* (11-20)-oriented rhombohedral Pb4S3Se surface [R-3m, rhombohedral], 8.4 Å film: HSE03 computed minimum direct band gap 1.743 eV
* (11-20)-oriented 15R-zinc sulfide surface, 7.7 Å film: PBE computed minimum direct band gap 2.551 eV [experiment: bulk ZnS (cubic, F-43m): band gap = 3.67 eV (298 K)]
* (0001)-oriented A-type yttrium oxide surface [P-3m1, trigonal], 5.9 Å film: HSE06@PBE computed minimum direct band gap 5.737 eV [experiment: bulk Y2O3 (cubic, Ia-3): band gap = 5.6 eV]
* tetragonal Li2PtF6 (lithium hexafluoroplatinate(IV)) [P42/mnm, tetragonal], (001)-oriented surface, 13.7 Å film: PBEsol computed minimum direct band gap 2.316 eV